When a polar o-phase (Pca21) Hf0.5Zr0.5O2 (001) film with 6 layers of metal ions and vacuum on both sides (polar axis: c, cation order: alternating Hf/Zr planes, HCl uptake per face: 1 per 26 Å² cell, face labels: by as-cut polarization) is calculated with HSE06 on r²SCAN+rVV10 geometries (remark: not checked against measurements; the film left that phase as it relaxed, and what it became depends on the search), the slab energy in excess of the bulk crystal and free HCl at 0 K, divided by the total area of both surfaces is 0.235 J/m2 and the relative energy ΔE taking the bulk m-phase (P21/c) and isolated HCl at 0 K as zero is 131.9 meV per cation.